crystal	space group	case	functional	remark	result
Al2O3 film on the In0.5Ga0.5As(110) substrate	-	As atom (bonded to 2 Ga at 2.42 to 2.49 Å and 1 In at 2.56 Å; 0.8 Å into the In0.5Ga0.5As from the interface) in a stack	PBEsol ΔSCF on HSE06 geometries	atoms' shifts narrowly missed their lab check; one small model of the interface; the alloy is an ordered stand-in	As 3d BE shift (reference: mean peak position inside the In0.5Ga0.5As) -0.48 eV; As 3d core-level shift in the initial-state approximation, referenced to the mean line inside the In0.5Ga0.5As -0.60 eV; As 3d final-state shift vs. the mean BE inside the In0.5Ga0.5As layer 0.12 eV
wurtzite Ga0.75Sc0.25N with 4.17% In on the cation sublattice	-	stress-free, Ga34Sc12In2N48 SQS supercell, one configuration, monodomain	DFT (r2SCAN)	not checked against measurements	piezoelectric coefficient e33 1.43 C m⁻²; piezoelectric coefficient e31 -0.49 C m⁻²; piezoelectric coefficient e15 -0.26 C m⁻²; e31,f piezoelectric coefficient of a substrate-clamped film -1.13 C m⁻²
(-111) surface of monoclinic ZrO2, bare at first, after ligand exchange of 5.3 O per nm² at a ratio of 2 Cl per O	-	A = 1.33 nm² per surface cell	RPBE//r2SCAN+rVV10	a rebuilt layer, which a real surface needn't reach	vacuum potential energy step change from the unmodified surface, relative to the deep-slab potential 2.28 eV
amorphous SiO2 with 4.1 OH per nm²	-	reaction O-H* + AlMe3 → O-AlMe2* + CH4 (AlMe3 = trimethylaluminium) at a full inhibitor layer of acetic acid (bound by AcOH + OH* → C2H3O2* + H2O; 3.4 per nm²), less one molecule per cell,, 1.45 nm² cell, gas at 10 Pa	transition-state theory on rev-vdW-DF2//r2SCAN+rVV10	not checked against measurements; one patch of a glass that a learned potential made; the slab has a lower form; with estimated vibrations	kB T² d ln k/dT for the reaction from the adsorbed state at 250 °C 0.60 eV; log10 of the first-order rate constant for reaction of the adsorbed species, in s⁻¹, at 250 °C 7.3; log10 of the reverse rate constant in s⁻¹ at 250 °C -5.4; EA (Arrhenius) for volatile product desorption at 250 °C 0.01 eV; log10 of the desorption rate constant of the gaseous product in s⁻¹ at 250 °C 12.8; log10 of the reactive uptake coefficient at 250 °C -2.3
dissociative electron capture by gaseous TeCl(NH2) to give Te(NH2)⁻ and atomic chlorine	-	-	ωB97M-V//ωB97X-D3(BJ)	not checked against measurements	Eth (thermochemical, 0 K) 1.21 eV
diamond cubic silicon	Fd-3m	interstitial As atom, most favourable atomic arrangement for each defect charge	hybrid DFT (HSE06)	-	acceptor ionization energy (0/−) 0.78 eV; pressure coefficient of ε(0/-1) − EV -8 meV/GPa; pressure coefficient of the depth of the (0/-1) charge transition level below the conduction band edge -9 meV/GPa
gaseous AlF3(OMe2)	-	name: (dimethyl ether)trifluoroaluminium	B2GP-PLYP-D3(BJ)//ωB97X-D3(BJ)	not checked against measurements; the ion is at best metastable; a dipole-bound anion wouldn't show in this basis	EA (adiabatic, anion made up of loosely associated fragments) -0.39 eV
gas-phase ion-pair formation e⁻ + Si(OMe)2 → Si(OMe)⁺ + OCH3⁻ + e⁻	-	-	B2GP-PLYP-D3(BJ)//ωB97X-D3(BJ)	not checked against measurements	Eth (thermochemical, 0 K) 9.42 eV
clean Ru(0001)	-	reaction HfCl4 → HfCl3* + Cl* at a full inhibitor layer of isopropanol (bound by iPrOH → C3H7O* + ½ H2; 3.8 per nm²), less one molecule per cell,, 1.57 nm² periodic slab, gas held at 10 Pa	transition-state theory on optB88-vdW//r2SCAN+rVV10	not checked against measurements; a higher saddle may lie on the way; no saddle was found; the inhibitors move aside, over an unknown barrier; the product can fall back, so it assumes a further step that takes 1 s; the products lie above the transition state; with estimated vibrations	log10 of the net rate per site in s⁻¹ at 150 °C, ignoring competing reactions -14.2; log10 of the net rate per site in s⁻¹ at 250 °C, ignoring competing reactions -11.5; log10 of the net rate per site in s⁻¹ at 350 °C, ignoring competing reactions -9.6
amorphous InGaZnO4 of low density (5.53 g/cm³)	-	O atom (bonded to 1 Ga and 2 Zn at 1.80 to 1.94 Å), defect-free, quenched sample 6	DFT (r2SCAN)	such values missed their lab check; a learned potential made the glass	NQCC C_Q for ¹⁷O 5.39 MHz; quadrupole asymmetry parameter η 0.70
the gas-phase dissociative ionization e⁻ + HfH(iPr)3 → Hf(iPr)3⁺ (rearranged) + H + 2 e⁻	-	-	PBE0-D3(BJ)//ωB97X-D3(BJ)	not checked against measurements	Eth (thermochemical, 0 K) 8.35 eV
Cu	Fm-3m	under a constant hydrostatic tension of 2 GPa, in tension along [100], other stresses relaxed, stress and strain counted from the hydrostatic state	DFT (r2SCAN)	past the first instability in r2SCAN	true tensile stress σ at ε = 12.5% 12.7 GPa; true tensile stress σ at ε = 15% 15.3 GPa; true tensile stress σ at ε = 17.5% 17.7 GPa; true tensile stress σ at ε = 20% 19.8 GPa; true tensile stress σ at ε = 22.5% 21.7 GPa; true tensile stress σ at ε = 25% 23.1 GPa
bare Mo(110)	-	ordered monolayer of the phosphonic acid C4H11O3P (R-PO(OH)2 → RPO3* + H2, R = butyl), 3.58 molecules per nm², 1 per cell	rev-vdW-DF2	not checked against measurements	ΔE_rxn per molecule (vs uncoated surface + gas, negative if favourable) -3.62 eV; grafting energy per unit area from the vapour onto the ungrafted surface (negative = favourable) -12.9 eV/nm²; bare-surface work function Φ0 4.86 eV
amorphous TiO2 film surface with an areal OH density of 4.1/nm²	-	reaction O-H* + Ru(PhEt)(Et-chd) → O-Ru(Et-chd)(PhEt·H)* (Ru(PhEt)(Et-chd) = (1-ethyl-1,4-cyclohexadiene)(ethylbenzene)ruthenium), 1.46 nm² periodic slab, gas held at 10 Pa	transition-state theory on HSE06-D3(BJ)//r2SCAN+rVV10	r2SCAN+rVV10 missed its lab check on sticking probabilities; a higher saddle may lie on the way; a lower path may exist; crowded by its periodic images; one patch of a glass that a learned potential made; the product can fall back, so it assumes a further step that takes 1 s; the saddle covers only part of the step; with estimated vibrations	log10 of the net rate per site in s⁻¹ at 150 °C, ignoring competing reactions -6.4; log10 of the net rate per site in s⁻¹ at 250 °C, ignoring competing reactions -5.6; log10 of the net rate per site in s⁻¹ at 350 °C, ignoring competing reactions -6.8; log10 of the net rate per site in s⁻¹ at 450 °C, ignoring competing reactions -8.1
amorphous indium gallium zinc oxide with an atomic ratio of In:Ga:Zn = 1:2:1	-	O atom (bonded to 1 In and 2 Ga at 1.82 to 2.16 Å), melt-quench model no. 1, without defects	HSE06 on r2SCAN geometries	such values missed their lab check; a learned potential made the glass	NQCC C_Q for ¹⁷O 6.11 MHz
conversion of the ring species cyclo[CH(O)CHCH2CHCHCH]* to cyclo[CCH(O)CHCH2CHCH]* with release of H* onto Ir(211)	-	-	rev-vdW-DF2	this method missed its lab check	activation energy from the adsorbed reactant 0.97 eV